We ran r2SCAN+rVV10 on orthorhombic FeHf<sub>2</sub>Si (space group Amm2) (remark: doubtful: it includes the strain energy of another functional's geometry) and found that its energy per atom referenced to the Cmcm structure is 69.07 meV/atom.
When cubic YGe (space group F-43m) is calculated with PET-OMAD-S (machine-learned potential), the energy per atom referenced to the Cmcm structure is 1119 meV/atom.
We ran r2SCAN on tetragonal CuCoTi (space group I4mm) (remark: doubtful: it includes the strain energy of another functional's geometry) and found that its energy per atom referenced to the Cmcm structure is 11.24 meV/atom.
We ran LDA on BrI (space group P63/mmc) (remark: doubtful: it includes the strain energy of another functional's geometry) and found that its energy per atom referenced to the Cmcm structure is 379.4 meV/atom.